First-principles data

r2SCAN+U run on monoclinic CdNiF₅ (C2/c) finished: electron effective mass along the b axis = 1.1 m_e, [101]-direction electron mass = 1.4 m_e, effective mass of electrons at an angle of 10° to [10−1] = 4.1 m_e
r2SCAN+U run on monoclinic Tl₂VF₅ (C2/c) finished: electron effective mass along the b axis = 14 m_e, effective mass of electrons along the crystallographic a axis = 15 m_e